Simulation summary

cubic MgTaCu4 (F-43m, No. 216), +1.5% biaxial strain in the (001) plane by optB88-vdW => calculated E_gap 0.00 eV
tetragonal UPdSb2 (P4/nmm, No. 129) by HSE06 => N(E) within ~0.4 eV of EF 0.440 states/eV per atom, largest single-site spin moment (m_max) 2.019 μB
orthorhombic Zn6GaAl (Cmmm, No. 65), P4/mmm order by PBEsol => mean atomic volume 14.8 Å³ per atom
trigonal S (P3_221, No. 154), +3% biaxial strain in the (11-20) plane by HSE06+D3 => calculated E_gap 3.09 eV; vs lab value: unstrained S (Fddd): band gap = 2.5 eV
cubic Co2Sn3Pb (Pn-3m, No. 224) by LDA => calculated E_gap 0.00 eV
monoclinic Ba2InTe4 (P2_1/m, No. 11), +2% biaxial strain in the (001) plane by r2SCAN => N(E) within ~0.4 eV of EF 0.092 states/eV per atom, strain energy Es 4.665 meV/atom, mean in-plane stress (negative in compression) 0.989 GPa
K4AuCuAsP (Cm), at 2 GPa by PBEsol => conduction-band effective mass 0.29 m_e
orthorhombic Ru3NiAl4 (Cmmm, No. 65) by r2SCAN => cell parameter a 5.872 Å, lattice constant b 11.74 Å, c-axis lattice parameter 3.001 Å, density 7.542 g/cc, mean nearest-neighbor separation 2.539 Å, shortest Ni nearest-neighbour distance 2.574 Å
tetragonal Pd3Ni3GeSi5 (P4mm, No. 99) by r2SCAN => mean atomic volume 13.1 Å³ per atom
orthorhombic Zr2Co2Li (Immm, No. 71), -3% uniaxial strain along [010] by MS2 => calculated E_gap 0.00 eV
monoclinic SbGa3N4 (Cm, No. 8) by r2SCAN => density 5.157 g/cc, mean nearest-neighbor separation 1.880 Å, cell parameter a 11.23 Å, lattice constant b 3.224 Å, c-axis lattice parameter 7.490 Å, ∠(a, c) of the conventional cell 113.2 degrees
tetragonal Sc3Ga2N5 (I-4m2, No. 119), -3.6% biaxial strain in the (001) plane by SCAN+rVV10 => hole conductivity effective mass (directional harmonic mean) 0.890 m_e